DFT results

α-cristobalite SiO₂(101) surface with 4.9 single silanol groups per nm², band of the Hf-O stretch of O bonded to Hf and Ti (mixed with the Hf-O stretch of OH bonded to Hf; one mode per cell) at the reacting site after the step Hf-O-H* + Ti(OMe)4 → Hf-O-Ti(OMe)3* + MeOH (earlier: HfCl4 binds at O-H and loses Cl as HCl, then H2O replaces the grafted group's Cl with OH, releasing HCl (three times)), in-plane cell area of 1.6 nm² by r2SCAN+rVV10 (remark: not checked against measurements; the product may have lower forms; less sure, as it couples to atoms that were held) -> per-cell infrared absorption intensity for light polarized normal to the surface 22 km/mol